Q: What does LAK ΔSCF on r2SCAN geometries give for an In atom (neighbours O at 2.10, 2.15, 2.19, 2.38 and 2.56 Å; H at 1.90 Å; nearest metal In at 3.02 Å; 1.9 Å from the defect) at interstitial H (charge -1; as H on metal; nearest metals In at 1.9 Å, In at 2.0 Å, Ga at 3.2 Å, Ga at 3.3 Å and In at 3.3 Å) in amorphous In-Ga-Zn oxide (In:Ga:Zn = 2:1:1) (remark: not checked against measurements; a learned potential made the glass; usually not the lowest form at this charge; without the cell's charged background, about 0.2 eV higher per unit of positive charge)?
A: The In 3d core-level binding energy shift relative to the In average in the defect-free film is 0.28 eV.

Q: What does r2SCAN+rVV10 give for Co adatom on pristine freestanding monolayer h-BN (where it lands, in a periodic sheet of 72 atoms)?
A: The E_HOMO − E_vac (atom side) is -3.98 eV and the E_LUMO vs. vacuum level on the side with the atom is -2.11 eV.

Q: What does r2SCAN+rVV10 give for CF3COOH on unpassivated, bare W(110) (coverage 0.88 per nm², intact)?
A: The Bader net charge on the adsorbed molecule or its fragments is -1.18 e and the work function change upon adsorption is -0.08 eV.

Q: What does HSE06 give for an O vacancy (charge +1; the missing O was bonded to 2 In, 1 Ga and 1 Zn; nearest metals Ga at 1.7 Å, In at 2.4 Å, Zn at 2.6 Å, In at 2.8 Å and Zn at 3.2 Å) in amorphous InGaZnO4 (remark: not checked against measurements; a learned potential made the glass)?
A: The energy relative to the average of the two neighboring charge states (positive if this form is never stable) is 0.49 eV.

Q: What does r2SCAN on HSE06 geometries give for a F_i-H_i pair in baddeleyite-type hafnium(IV) oxide (charge +1, spin 1/2, about C1 symmetry, nucleus: O with 1 F at 2.12 Å, 3 Hf at 2.17 to 2.22 Å and 1 O at 2.23 Å, with the most spin) (remark: in a test radical the isotropic part was over 25% off the all-electron value)?
A: The ¹⁷O Fermi contact term is -104 MHz and the oxygen-17 anisotropic hyperfine constant b, defined by A∥ = a + 2b is -109 MHz.

Q: What does optB88-vdW//r2SCAN+rVV10 give for the reaction OctPO3H2 → C8H18O3P* + H* (by C-H scission; OctPO3H2 = octylphosphonic acid) on Ru (0001), bare (1.57 nm² cell) (remark: r2SCAN+rVV10 missed its lab check on barriers; crowded by its periodic images)?
A: The ETS − EIS, with the adsorbed state as initial state (IS) is 0.83 eV and the ETS relative to the separated reactants is -1.22 eV.

Q: What does r²SCAN give for the N-O interstitial pair in Cu (copper) (Fm-3m, no. 225) (108-site supercell)?
A: The N–O interatomic distance (most energetically favourable geometry identified) is 3.71 angstrom.

Q: What does optB88-vdW//r2SCAN+rVV10 give for the reaction [C5H7O2]* + Ru(EtCp)2 → EtCp* + [C5H7O2]Ru(EtCp)* (Ru(EtCp)2 = bis(ethylcyclopentadienyl)ruthenium) at a full inhibitor layer of acetylacetone (enol) (bound by Hacac + OH* → C5H7O2* + H2O; 3.6 per nm²) on amorphous Al2O3 with 7.2 OH/nm² (1.11 nm² cell) (remark: not checked against measurements; a surface atom is drawn up, over an unknown barrier; crowded by its periodic images; from a constrained structure, not a true saddle; one patch of a glass that a learned potential made; the slab has a lower form)?
A: The ETS − EIS, with the adsorbed state as initial state (IS) is 4.04 eV.

Q: What does r²SCAN give for Si substituting for Cu at the metastable form of the coincidence interface of Al-terminated θ-CuAl2(001) with Ta-terminated WC-type TaN(0001) (one solute atom per 1.08 nm², matched at 3:15 surface cells, rotated by 15°, TaN strained by 0.1% and -3.7%) (remark: not checked against measurements; an idealized interface, with no sites tried inside the TaN; the clean interface may be only metastable)?
A: The segregation energy at the most stable site, relative to a substitutional site in bulk CuAl2 (negative = favorable segregation) is -1.27 eV.

Q: What does B2GP-PLYP-D3(BJ)//ωB97X-D3(BJ) give for the gas-phase dissociative ionization e⁻ + IrCp(PH3) → IrCp + PH3⁺ + 2 e⁻ (remark: not checked against measurements)?
A: The thermochemical threshold at 0 K is 12.22 eV.

Task: estimate the r2SCAN-D4//ωB97X-D3(BJ) result for the gas-phase dissociative electron attachment e⁻ + HfCp2(OMe)2 → HfCp2(OMe)⁻ + OCH3 (remark: not checked against measurements).
Answer: thermochemical threshold at 0 K 4.08 eV

Task: estimate the LDA + Kubo-Greenwood on PBEsol geometries result for amorphous NiAl (melt-quenched, atoms at rest) (remark: the same calculation in r2SCAN missed its lab check on glasses; a learned potential made the glass).
Answer: residual resistivity ρ0 86.8 μΩ cm